Simulation summary

compound  case  theory  remark  quadrupole coupling C_Q of ¹¹⁵In [MHz]  field-gradient asymmetry η
amorphous In-Ga-Zn oxide (In:Ga:Zn = 4:1:1)  In atom (bonded to 6 O; 3.02 Å from the defect) at interstitial H (charge +1; as a hydroxyl; nearest metals Ga at 2.6 Å, In at 2.6 Å, In at 2.8 Å, In at 3.0 Å and In at 3.3 Å)  r²SCAN  such values missed their lab check, which had only other elements; a learned potential made the glass; the structure isn't a minimum in HSE06; includes a lasting rearrangement of the glass  159  0.57
amorphous indium gallium oxide with an atomic In:Ga ratio of 2:1  In atom (bonded to 6 O; 2.78 Å from the defect) at interstitial H (charge +1; as a hydroxyl; nearest metals Ga at 2.4 Å, Ga at 2.4 Å, Ga at 2.4 Å, In at 2.8 Å and In at 2.9 Å)  r²SCAN  such values missed their lab check, which had only other elements; a learned potential made the glass  -176  0.29